Calculated properties

| Compound | Symmetry | Method | Remark | Result |
|---|---|---|---|---|
| Hf2NbHS6 | P63/mmc | r²SCAN+D4 | or more | electron effective mass in the heaviest direction 50 m_e; largest principal effective mass of holes 50 m_e |
| hexagonal Ar3 Hg1 | P63/mmc, #194 | r²SCAN+D3 | or more | electron effective mass in the heaviest direction 50 m_e; largest principal effective mass of holes 50 m_e |
| orthorhombic Ca1 N2 Ti1 | Pmmn, #59 | r2SCAN | or more | electron effective mass in the heaviest direction 50 m_e |
| tetragonal Br1 I1 Lu2 O2 | P4/nmm, #129 | r2SCAN | or more | electron effective mass in the heaviest direction 50 m_e; largest principal effective mass of holes 50 m_e |